Computed values

Ti₃InN (space group R-3m), point defect Bi_Ti, 1 in 21 | DFT-PBEsol | substitution energy: 4.00 eV
coloradoite (HgTe), point defect Ge_Te, 1 in 27 | DFT-r2SCAN | substitution energy: 1.80 eV
BaSrCa2Cu (space group P2/m), K substituting for Ba, 1 in 6 | DFT-HSE06 | substitution energy: 0.34 eV
Ti₃Al (space group P6₃/mmc), point defect Ge_Ti, 1 in 18 | SevenNet-l3i5 (machine-learned potential) | substitution energy: -0.69 eV
Ga7AlP6As2 (space group Cmm2), Sn substituting for As, 1 in 4 | DFT-HSE06 (remark: doubtful: it includes the strain energy of another functional's geometry) | substitution energy: 1.58 eV
AlB2-type TaB₂ (space group P6/mmm), point defect Cd_Ta, 1 in 24 | r2SCAN+SOC | substitution energy: 4.54 eV
KRuO4 (space group I41/a), Cs substituting for K, 1 in 4 | WC (remark: doubtful: it includes the strain energy of another functional's geometry) | substitution energy: 0.03 eV
Sc₆PTe₃Se₂ (space group C2/m), point defect Mo_Sc (site 2 of 2), 1 in 18 | DFT-r2SCAN | substitution energy: 3.67 eV
C15 TaV2 (space group Fd-3m), Ru substituting for V, 1 in 16 | DFT-PBEsol | substitution energy: -1.77 eV
beta-MoSi₂, point defect C_Si, 1 in 18 | DFT (LDA) (remark: doubtful: it includes the strain energy of another functional's geometry) | substitution energy: 3.95 eV
Zr₂AgSe₄ (space group I4₁/amd), point defect Sb_Ag, 1 in 4 | DFT-HSE06 | substitution energy: 2.80 eV
HfGe4SiN8 (space group R3m), P substituting for N (next to 1 Si), 1 in 32 | r2SCAN+D3(BJ)-ATM | substitution energy: 3.66 eV